DFT results

According to r²SCAN on r²SCAN+rVV10 geometries, an O atom (in H3O3Si; bonded to 2 O) of the adsorbed product of the step O-SiH3* + O3 → O-SiH2(OOOH)* (earlier: SiH3(NiPr2) binds at O-H and loses NiPr2 as HNiPr2) on α-cristobalite SiO2 (101) with silanol number α_OH = 4.9 nm⁻² (single silanols) (coverage 0.61 per nm²) (remark: the product may have lower forms; less sure, as electrons probably drifted into a level that the hole pulls down) has a q_Bader(O) with the core hole (hole charge included) of 0.05 e and an increase in the adsorbate's Bader electron population with the core hole (an overestimate of the charge transfer) of 0.11.
According to r²SCAN on r²SCAN+rVV10 geometries, a surface O atom (bonded to H and Hf, and to Si of the adsorbate; 0.1 Å above the adsorbate-free surface's top heavy atom) beside intact adsorbed SiF4 on hydroxylated m-HfO2(-111) with terminal and bridging OH coverages of 2.3 and 2.3 nm⁻² (coverage 0.76 per nm²) has a ground-state q_Bader(O) of -1.38 e and a q_Bader(O) with the core hole (hole charge included) of -0.85 e.